| crystal | symmetry | system | method | remark | result |
|---|---|---|---|---|---|
| hydroxylated α-Al2O3(0001) (15.3 bridging OH/nm²) | - | O atom (in C2H6AlO3; bonded to 2 O) of the adsorbed product of the step O-AlMe2* + O3 → O-AlMe(OOOMe)* (earlier: AlMe3 monomer binds at O-H and loses Me as CH4), adsorbate coverage of 0.73 per nm² | r2SCAN ΔSCF on r2SCAN+rVV10 geometries | its lab check passed, but had no case like this; the product may have lower forms | initial-state contribution to the O 1s core-level shift relative to the substrate peak 4.07 eV |
| Ta at the (10-13)[1-210] symmetric tilt grain boundary in hcp Ru | - | dopant on Ru site, 1.5 dopant atoms/nm² | r2SCAN + Landauer transport | this method missed its lab check on pure metals' clean boundaries; may not be converged | impurity-induced excess boundary resistance (resistance × area) 0.065 fΩ m²; specific resistance 0.383 fΩ m²; average reflection probability R 40.3 %; area-normalised Landauer conductance, G/A 1.053 ×10¹⁵ S/m² |
| freestanding Hf0.5Zr0.5O2 membrane with (100) faces and 2 cation layers, derived from the monoclinic P21/c polymorph | - | Hf/Zr/Hf/Zr plane sequence, bare faces | one-shot HSE06 on r2SCAN+rVV10 orbitals and geometries | not checked against measurements; the k-mesh can miss a band edge | energy from the valence band maximum to the vacuum level (average of both surfaces) 8.36 eV; electron affinity referenced to the mean vacuum level of the two surfaces 3.21 eV; calculated band-gap energy (counting any surface states) 5.16 eV |
| B diffusion into the Pt(111) surface | - | B areal density 2.1 nm⁻², from the energetically preferred site in the top 2.15 Å to that 2.15–4.3 Å below the surface | r2SCAN+rVV10 on rescaled rev-vdW-DF2 geometries | not checked against measurements | overall classical barrier height (ZPE excluded) 2.08 eV |
| 4H-carborundum | - | substitutional Mg on the C site (Mg_C), 4H, C k site, +4 charge state, off-center Mg, resembling a vacancy–interstitial pair, free-carrier scattering neglected, defect concentration 1×10²⁰ cm⁻³ | PBEsol (partly with r2SCAN force constants) + T-matrix and Boltzmann transport | the same calculation in r2SCAN missed its lab check on dopants that give free carriers; from a small supercell, whose images affect the defect strongly; rough, as an atom is too loosely held to be harmonic | mean inverse phonon lifetime at 2 THz from the defect mass difference alone 0.016 ns⁻¹; mean inverse phonon lifetime at 3 THz from the defect mass difference alone 0.086 ns⁻¹; mean inverse phonon lifetime at 4 THz from the defect mass difference alone 0.30 ns⁻¹; mean inverse phonon lifetime at 6 THz from the defect mass difference alone 2.2 ns⁻¹; mean inverse phonon lifetime at 8 THz from the defect mass difference alone 11 ns⁻¹; mean inverse phonon lifetime at 12 THz from the defect mass difference alone 7.1 ns⁻¹ |
| GaN(0001), with three F for every four top Ga atoms | - | reaction Ga(CH3)2* + F* + Al(CH3)3(g) → Ga(CH3)3* + AlF(CH3)2(g) at a top Ga atom (originally bonded to 3 N and 3 F), surface unit cell of 1.40 nm² | HSE06-D3(BJ)//r2SCAN+rVV10 | not checked against measurements; a state may be metastable; the polar slab has an unscreened field | ligand uptake energy (negative = exothermic) -0.38 eV |
| gaseous WMe4 | - | name: tetramethyltungsten | B2GP-PLYP-D3(BJ)//ωB97X-D3(BJ) | the singlet is spin-contaminated, so the true gap is probably about twice this | triplet-to-singlet electronic energy change 0.38 eV |
| amorphous oxide of In and Zn in the atomic ratio 1:1 | - | O atom (bonded to 1 In and 3 Zn; 3.92 Å from the defect) at interstitial H (charge +1; as a hydroxyl; nearest metals In at 2.3 Å, Zn at 2.5 Å, In at 2.6 Å, In at 2.6 Å and In at 2.9 Å) | HSE06 on r2SCAN geometries | such values missed their lab check; a learned potential made the glass | ¹⁷O quadrupole coupling C_Q (eQV_zz/h) -1.27 MHz |
| amorphous oxide of In and Ga in the atomic ratio 3:1 | - | In atom (bonded to 5 O at 2.10 to 2.28 Å), no defects, quench #2 | LAK on r2SCAN geometries | such values missed their lab check, which had only other elements; a learned potential made the glass | ¹¹⁵In NQCC (C_Q) 265 MHz |
| bixbyite diindium trioxide | No. 206 | Ge–F defect pair (Ge_In–F_i), most stable geometry for each charge state | hybrid DFT (HSE06) | not checked against measurements | relaxation volume in charge state 0 -4.3 Å^3; lowest (most negative or least positive) strain derivative of the formation energy among defect orientations, (001) biaxial tension, q = 0 33 meV/%; maximum dE_f/dε over defect orientations for biaxial tensile strain in the (001) plane, charge state 0 64 meV/%; minimum ∂E_form/∂ε over orientations, uniaxial tension along [110] with lateral relaxation, charge state 0 -35 meV/%; strain sensitivity of the defect formation energy under [110] uniaxial tensile stress, signed maximum over orientations (q = 0) 61 meV/% |
| SiO2 on 4H-SiC(0001) and (000-1) | - | O atom (bonded to 3 Si at 1.75 to 1.78 Å; 1.8 Å from the defect's centre; 4.0 Å into the amorphous SiO2 from the interface at the Si face (0001) of 4H-SiC) at a Si dangling bond (backed by three O) (charge +1; 4.3 Å into the amorphous SiO2 from the interface at the Si face (0001) of 4H-SiC) in a stack | PBEsol ΔSCF on HSE06 geometries | atoms' shifts narrowly missed their lab check; one small model of the interface | O 1s BE shift (reference: mean peak position inside the amorphous SiO2, defect absent) 2.57 eV; initial-state O 1s CLS vs. the mean line of the defect-free a-SiO2 interior 2.88 eV; final-state contribution to the O 1s core-level shift relative to the mean line inside defect-free amorphous SiO2 -0.31 eV |
| Pca2₁ ZrO2 with 12.5% Gd on cation sites, compensated by vacancies on 3.12% of O sites | - | (001) thin film under 0% epitaxial strain, equal biaxial, one Zr28Gd4O62 SQS supercell, single-domain, Cartesian 1 along the longest lattice vector of the polar cell, 3 along +P with fluorite as the zero of polarization | r2SCAN+rVV10 | not checked against measurements; a more distorted form of the stress-free polar phase is lower | stiffness tensor element c11 333 GPa; stiffness tensor element c22 360 GPa; stiffness tensor element c33 373 GPa; stiffness tensor element c23 134 GPa; stiffness tensor element c13 121 GPa; stiffness tensor element c12 142 GPa |
| Si(100)-(2×1), with one H on each dimer atom | - | reaction Si-H* + RuCpEt(CO)2 → Si-Ru(C5H5)(CO)2* + C2H6 (RuCpEt(CO)2 = dicarbonyl(cyclopentadienyl)(ethyl)ruthenium), 1.18 nm² cell | r2SCAN+rVV10 | not checked against measurements | E(adsorbed products) − E(separated reactants) -1.99 eV; overall reaction energy, separated reactants to separated products -1.77 eV; product desorption energy 0.22 eV |
| the gas-phase dissociative ionization e⁻ + TeHCl → TeH⁺ + Cl + 2 e⁻ | - | - | r2SCAN-D4//ωB97X-D3(BJ) | not checked against measurements | thermochemical threshold at 0 K 11.54 eV |
| formation of IrH(SiH3)Cl(CO)3 from IrCl(CO)3 and SiH4 by gas-phase oxidative addition | - | - | ωB97X-D3(BJ) | - | Ir Hirshfeld charge (product) 0.05 e |
| gaseous NiF2 | - | 10 Pa in 100 Pa of N2 | unimolecular rate theory on PBE0-D3(BJ) | the same calculation in ωB97M-V missed its lab check on main-group rates | log₁₀ k_uni,tot (s⁻¹), upper bound for one-step decomposition at T = 100 °C -55.9; log₁₀ k_uni,tot (s⁻¹), upper bound for one-step decomposition at T = 200 °C -41.8; log₁₀ k_uni,tot (s⁻¹), upper bound for one-step decomposition at T = 300 °C -32.6; log₁₀ k_uni,tot (s⁻¹), upper bound for one-step decomposition at T = 400 °C -26.2 |
| β-Si3N4(0001) surface terminated with 6.0 NH2 and 6.0 NH per nm² | - | band of the symmetric N-H stretch of weakly hydrogen-bonded NH2 bonded to Si (5 modes per cell) at the reacting site before the step N-H* + Hf(NEtMe)4 → N-Hf(NEtMe)3* + HNEtMe, 1.5 nm² supercell | r2SCAN+rVV10 | not checked against measurements | out-of-plane IR intensity per cell 0.0 km/mol |
| interstitial F in amorphous Ga-Zn oxide (Ga:Zn = 5:1) | - | at a site where it rests at charge -1 as a fluoride ion, with F bonded to Ga at 1.98 Å, Ga at 2.06 Å, Fermi level at the conduction band minimum, against ½F2 | DD-PBE0 | a learned potential made the glass; not checked against measurements; one site in one model | formation energy at charge -1 -3.89 eV |
| cubic diamond (carbon) | - | Ge–O defect pair (Ge_C–O_C), most stable geometry for each charge state | DD-r2SCAN | - | lowest principal value of the elastic dipole tensor for q = +1, EF = E_VBM (positive = expansive) 23.2 eV; elastic dipole P_mid (intermediate eigenvalue, positive for outward expansion of the crystal), charge +1, EF = VBM 34.0 eV; maximum principal elastic dipole, charge +1, EF − E_VBM = 0 (positive for expansion) 56.0 eV |
| amorphous mixed oxide of indium, gallium and zinc in the atomic proportions 5:1:3 | - | Ga atom (bonded to 5 O; 4.00 Å from the defect) at an O vacancy (charge 0; the missing O was bonded to 1 Ga and 2 Zn; nearest metals Ga at 1.6 Å, Zn at 1.7 Å, Zn at 1.7 Å, Zn at 3.0 Å and Zn at 3.2 Å) | DFT (r2SCAN) | such values missed their lab check; a learned potential made the glass | NQCC C_Q for Ga-71 -22.6 MHz; ηQ 0.42 |
| solution reaction H2O2 + As(OH)2(OAs(OH)2) → As(OH)2(OOH) + As(OH)3 (solvent: water) | - | un-ionized molecules at 1 M in pure water, without explicit solvation | r2SCAN-D4/SMD//B3LYP-D4 | checked against only a few measurements | ΔG of reaction (25 °C) -10.8 kJ/mol |
| Sc in place of Al paired with a vacancy of N at the 180° domain wall on (21-30) in wurtzite AlN | - | an IDB* with a kink every 2½ cells, whose step moves those kinks, charge +1, defect at (0.333, 0.667, 0) and (-0.333, 0.333, 0) of the non-polar parent's cell, one defect per 82 Å² of wall | r2SCAN on r2SCAN+rVV10 geometries | not checked against measurements; uncorrected for its images' field, which can attract the wall | Eb to the domain wall (positive if attractive) 0.312 eV; magnitude of ΔE between the domains on either side of the wall 0.000 eV |
| otherwise H-terminated Ge(110) | - | reaction Si2H6(g) → Si2H5* + H* (dissociative adsorption) at two bonded surface atoms (bare Ge and bare Ge), surface cell area 1.36 nm² | HSE06-D3(BJ)//r2SCAN+rVV10 with a CCSD(T) cluster correction | not checked against measurements | ΔE_ads before reaction (negative if bound) -0.51 eV; ΔE_rxn from the separated reactants to the product -1.82 eV |
| the aqueous cleavage of the Ga-P bond of Ga(OH)2(H2O)-PH2 (a cluster model of GaP) by water (helped by NH3) | - | 3 further explicit waters, etchant at 1 mol/L, hydrolysis | LC-ωPBE-D3(BJ)/SMD//B3LYP-D4 | this method missed its lab check; in ωB97M-V/SMD it lies below a neighboring minimum, so is no barrier from that side; includes the metal's uptake of water; the metal may hold too few waters | G_rel of transition state 2 (H transfer and Ga–P bond rupture, 25 °C, zero at the isolated reactants) 0.2 kJ/mol |
| reaction Rh(acac)(CO)2* → Rh(CH3C(O)CHC(CH2)O)(CO)2* + H* on Rh(211) | - | acac: acetylacetonate | optB88-vdW//rev-vdW-DF2 | this method puts whole depositions too far uphill | ΔE_rxn (species adsorbed separately) -0.18 eV |
| an isolated pair of neutral Be and Cd atoms | - | lowest electronic state found, spin-unrestricted | scalar-relativistic ωB97M-V | unlike r2SCAN's | number of spin-up minus spin-down electrons with the atoms 1.6 Å apart 0.00; number of spin-up minus spin-down electrons with the atoms 1.8 Å apart 0.00 |
| amorphous phase of InGaZnO4 (270 K/ps quench) | - | Zn atom (bonded to 4 O; 3.83 Å from the defect) at an O vacancy holding one H (charge -1; as H on metal; the missing O was bonded to 2 In and 2 Ga; nearest metals Ga at 1.8 Å, Ga at 2.3 Å, In at 2.5 Å, Zn at 3.4 Å and In at 3.5 Å) | LAK on r2SCAN geometries | such values missed their lab check; a learned potential made the glass; the structure isn't a minimum in HSE06; it may ionize in a larger cell; metals trap two of the electrons, and in HSE06 such forms are almost never as stable as charge +1; includes a lasting rearrangement of the glass | C_Q (e²qQ/h) of ⁶⁷Zn 17.9 MHz |
| alpha-quartz GeO2 | P3121 | N on O's site, charge 0, spin 1/2, about C1 symmetry, nucleus: O with 2 Ge at 1.74 to 1.75 Å, 2.89 Å from the atom with the most spin | PBEsol on HSE06 geometries | - | ¹⁷O Fermi contact term -3.97 MHz; uniaxial hyperfine constant b of the oxygen-17 nucleus (A∥ = a + 2b) -5.97 MHz; ¹⁷O quadrupolar coupling constant CQ -7.18 MHz; local spin population from Voronoi analysis 0.034 electrons |
| W(110) (clean surface) | - | reaction Mo(CO)6 → Mo(CO)5* + CO* at a full inhibitor layer of acetylacetone (enol) (bound by Hacac → C5H7O2* + ½ H2; 2.7 per nm²), less one molecule per cell,, 1.48 nm² surface unit cell | r2SCAN+rVV10 | - | transition-state Mo–C distance (reacting atoms) 2.72 Å; transition-state C–W distance (reacting atoms) 2.24 Å |
| C–Zn pair (neutral atoms, isolated) | - | lowest electronic state found, head-on collision, vs. center-of-mass energy | scalar-relativistic r2SCAN | not checked against measurements | turning-point distance for a collision energy of 1 eV 1.474 Å; turning-point distance for a collision energy of 3 eV 1.374 Å; turning-point distance for a collision energy of 10 eV 1.194 Å; turning-point distance for a collision energy of 30 eV 0.976 Å; turning-point distance for a collision energy of 100 eV 0.725 Å; turning-point distance for a collision energy of 300 eV 0.535 Å |
| gas-phase reaction Se(nPr)2 → SeH(nPr) + propene | - | - | transition-state theory on r2SCAN-D4//PBE0-D3(BJ) | not checked against measurements | base-10 logarithm of the high-pressure limiting rate constant (in s⁻¹) at 200 °C -13.9; base-10 logarithm of the high-pressure limiting rate constant (in s⁻¹) at 300 °C -9.0; base-10 logarithm of the high-pressure limiting rate constant (in s⁻¹) at 400 °C -5.6 |
| wz-AlN:Ca,Zr with 4.17% Ca and 4.17% Zr as percentages of all cation sites | - | zero pressure, one Al44Ca2Zr2N48 SQS | DFT (LDA) | the same calculation in r2SCAN+rVV10 missed its lab check | high-frequency dielectric constant perpendicular to the c axis 4.73; out-of-plane optical dielectric constant (parallel to c) 4.96 |